Computed values

one-shot HSE06 on r2SCAN+rVV10 orbitals and geometries run on free-standing (111) slab of polar orthorhombic (Pca21) Hf0.5Zr0.5O2 with 8 cation layers, polar axis c, Hf and Zr in alternate planes, bare (remark: not checked against measurements) finished: energy of the crystal that it was cut from relative to the bulk monoclinic (P21/c) phase = 66.1 meV per cation
one-shot HSE06 on r2SCAN+rVV10 orbitals and geometries run on unsupported 3-cation-layer HfO2 (201) slab cleaved from the antipolar Pbca phase, indexed on a 10.0 × 5.2 × 5.0 Å cell, bare (remark: not checked against measurements) finished: energy of the crystal that it was cut from relative to the bulk monoclinic (P21/c) phase = 56.9 meV per cation
one-shot HSE06 on r2SCAN+rVV10 orbitals and geometries run on free-standing (111) slab of polar orthorhombic (Pca21) ZrO2 with 5 cation layers, polar axis c, with 3 H2O taken up on each face per 46 Å² cell (remark: not checked against measurements) finished: energy of the crystal that it was cut from relative to the bulk monoclinic (P21/c) phase = 62.4 meV per cation